{"formula": "bare Mo(110) versus α-cristobalite SiO2(101) with 4.9 Si-H per nm²", "case": "initial uptake of MoCl5 after the inhibitor (dimethylamino)trimethylsilane (100 Pa; a layer with a one-molecule gap in each cell wherever it stays), precursor at 10 Pa", "xc": "transition-state theory on optB88-vdW//r²SCAN+rVV10 (no better than guessing on published processes)", "remark": "r2SCAN+rVV10 missed its lab check on sticking probabilities; first steps on ideal surfaces, not a film's selectivity; the limits are for a further step that takes 1 s or no time; this approach missed its lab check on selectivity; uptake on Mo(110) may be too high", "lower limit of log10 of the uptake rate on Mo(110) over that on H-terminated cristobalite (250 °C)": 8.5, "lower limit of log10 of the uptake rate on Mo(110) over that on H-terminated cristobalite (400 °C)": 7.6, "lower limit of log10 of the uptake rate on Mo(110) over that on H-terminated cristobalite (550 °C)": 7, "upper limit of log10 of the uptake rate on Mo(110) over that on H-terminated cristobalite (250 °C)": 13.1, "upper limit of log10 of the uptake rate on Mo(110) over that on H-terminated cristobalite (400 °C)": 11.3, "upper limit of log10 of the uptake rate on Mo(110) over that on H-terminated cristobalite (550 °C)": 10.0}